First-principles data

Compound, Symmetry, Case, Method, Remark, Result
HfN4Nb2Zr(11-20) slab, "P3m1, No. 156", d_slab = 7.6 Å, HSEsol, doubtful: it includes the strain energy of another functional's geometry, E_surf 2.79 J m⁻²
MnNi5Pt6, "P2/m, No. 10", -, HISS, -, average DOS within approximately ±0.4 eV of the Fermi level 0.268 states/eV per atom; spin polarization near the Fermi level -24.27 %; highest spin moment of any atom 4.272 μB